DFT results

r2SCAN gives B4As3P (space group P-43m) an electron effective mass m* of 0.30 m_0.